Calculated properties

first intermediate of aqueous Br₂-driven oxidation of the Ga-N bond of GaCl₂(H₂O)-NH₂, a GaN cluster model, 3 further explicit waters, etchant at 1 mol/L, multistep oxidation; at this point: with the bond whole and no new group other than water on the metal by B3LYP-D4/C-PCM -> Ga(central)–N(leaving) bond length 1.952 Å